First-principles data

The recoil ejection of GaF from the surface of GaN(10-10) with every top-layer Ga capped by one F and every top-layer N capped by one H (one run with GaF recoiling as a unit at an initial 11.17 eV along the outward normal, bound to the surface by 3 Ga–N bonds, its Ga starting 1.60 Å below the uppermost atom, 0.99 nm² supercell at 0 K) was studied in r2SCAN molecular dynamics, where its GaF displacement along the outward normal at t = 155.8 fs equals 3.52 Å.